{"formula": "one Sr atom on a free-standing trigonal-prismatic (1H) MoSe₂ monolayer with two adjacent Se top-bottom pairs missing", "xc": "HSE06+rVV10 on r2SCAN+rVV10 geometries", "remark": "not checked against measurements; leaving the opening costs more", "ΔE‡ for passage through the sheet, relative to the landing site [eV]": 0.42}
{"formula": "Pb adatom on free-standing 1H-MoS₂ monolayer with a θ = 21.8° 5-7 tilt GB featuring Mo-Mo bonds", "xc": "HSE06+rVV10 on r2SCAN+rVV10 geometries", "remark": "not checked against measurements", "ΔE‡ for passage through the sheet, relative to the landing site [eV]": 4.13}